| compound | symmetry | case | theory | remark | result |
|---|---|---|---|---|---|
| MgCoAu | Amm2 | under an applied pressure of 5 GPa | DFT-PBE | - | density of states at the Fermi level 0.702 states/eV per atom; spin polarisation near the Fermi level -51.43 %; largest spin moment on one atom 1.581 μB |
| CoSb$_6$Te$_2$ | P-62m | - | DFT (LDA) | - | density of states at the Fermi level 0.627 states/eV per atom |
| CoCuAl | P3m1 | - | DFT (LDA) | - | density of states at the Fermi level 1.038 states/eV per atom; mean Fermi velocity 2.282 10⁵ m/s; spin polarisation near the Fermi level -45.62 %; largest spin moment on one atom 0.746 μB |
| TaTiCN | P3m1 | constrained to the TaMoCN lattice | optB88-vdW | - | density of states at the Fermi level 0.676 states/eV per atom |
| half-Heusler LiAuSb | - | +1.5% [110] uniaxial strain | DFT-r2SCAN | - | density of states at the Fermi level 0.409 states/eV per atom; mean Fermi velocity 8.268 10⁵ m/s; energy relative to the unstrained cell 0.386 meV/atom; uniaxial stress, positive in tension 0.422 GPa |
| Ta$_2$MoHg | Fm-3m | - | DFT-PBE | - | density of states at the Fermi level 0.306 states/eV per atom; mean Fermi velocity 2.590 10⁵ m/s |
| HfN | P63/mmc | +1% biaxial strain in the (0001) plane | DFT-PBE | - | density of states at the Fermi level 0.274 states/eV per atom; energy relative to the unstrained cell 4.230 meV/atom; mean in-plane stress, positive in tension 6.000 GPa |
| HfWAl | P-6m2 | - | WC | - | density of states at the Fermi level 0.407 states/eV per atom; mean Fermi velocity 6.199 10⁵ m/s |
| TaTiC$_2$ | P-6m2 | under an applied pressure of 3 GPa | DFT-r2SCAN | - | density of states at the Fermi level 0.441 states/eV per atom; mean Fermi velocity 5.258 10⁵ m/s |
| TaZn$_2$ | Fd-3m | -0.5% [111] uniaxial strain | r²SCAN+SOC | - | density of states at the Fermi level 0.384 states/eV per atom; energy relative to the unstrained cell 0.295 meV/atom; uniaxial stress, positive in tension -1.327 GPa |
| RuRh | R-3m | - | DFT (LDA) | - | density of states at the Fermi level 1.033 states/eV per atom; mean Fermi velocity 6.333 10⁵ m/s |
| CdAuP$_3$ | C2/m | (010) plane strained biaxially by -2% | WC | - | density of states at the Fermi level 0.225 states/eV per atom; energy relative to the unstrained cell 5.593 meV/atom; mean in-plane stress, positive in tension -2.318 GPa |
| NiSi$_2$ | Fm-3m | - | LDA+SOC | - | density of states at the Fermi level 0.288 states/eV per atom; mean Fermi velocity 6.707 10⁵ m/s |
| face-centered cubic Cu | - | - | WC | - | density of states at the Fermi level 0.309 states/eV per atom; mean Fermi velocity 10.77 10⁵ m/s |
| PdAg | P-6m2 | - | DFT-r2SCAN | - | density of states at the Fermi level 0.471 states/eV per atom; mean Fermi velocity 6.519 10⁵ m/s |
| WAsI | P-6m2 | - | DFT (LDA) | - | density of states at the Fermi level 0.914 states/eV per atom |
| Li$_2$PdAl | F-43m | - | optB88-vdW | - | density of states at the Fermi level 0.376 states/eV per atom; mean Fermi velocity 8.367 10⁵ m/s |
| Ti$_2$S$_3$O | Amm2 | - | DFT-r2SCAN | - | density of states at the Fermi level 0.064 states/eV per atom |
| TlBPAs | R3m | (11-20) plane strained biaxially by -1% | DFT-PBEsol | - | density of states at the Fermi level 0.141 states/eV per atom; energy relative to the unstrained cell 1.707 meV/atom; mean in-plane stress, positive in tension -1.458 GPa |
| Zn$_6$PAs$_3$ | R-3m | - | DFT (LDA) | - | density of states at the Fermi level 0.176 states/eV per atom |
| SrHfBi2Sb4 | P4/mmm | - | LDA (VWN) | doubtful: the k-mesh, or the interpolation on it, may be too coarse | density of states at the Fermi level 0.716 states/eV per atom |
| PtSe$_2$ | P6$_3$/mmc | - | DFT (LDA) | - | density of states at the Fermi level 0.478 states/eV per atom; energy relative to the octahedral (1T) structure 406.6 meV/atom |
| CsRbFe$_4$As$_4$ | Cmmm | - | DFT-PBE | - | density of states at the Fermi level 0.873 states/eV per atom; spin polarisation near the Fermi level -71.90 %; largest spin moment on one atom 0.948 μB |
| PtSeTe | P3m1 | under an applied pressure of 2 GPa | LAK | - | density of states at the Fermi level 0.289 states/eV per atom; mean Fermi velocity 4.994 10⁵ m/s |
| SnCuO$_2$ | P4mm | - | PBE+D3(BJ) | doubtful | density of states at the Fermi level 0.471 states/eV per atom |
| CuBiO$_2$ | P4mm | - | vdW-DF2 | - | density of states at the Fermi level 0.180 states/eV per atom; mean Fermi velocity 5.233 10⁵ m/s |
| PtSTe | P-6m2 | - | DFT-r2SCAN | - | density of states at the Fermi level 0.577 states/eV per atom |
| Ge2Ga2Te5 | P-3m1 | at 3 GPa | DFT (LDA) | - | density of states at the Fermi level 0.389 states/eV per atom |
| MnWCoNi | Fmmm | (001) plane strained biaxially by -1.5% | DFT (LDA) | - | density of states at the Fermi level 1.370 states/eV per atom; energy relative to the unstrained cell 9.818 meV/atom; mean in-plane stress, positive in tension -9.425 GPa |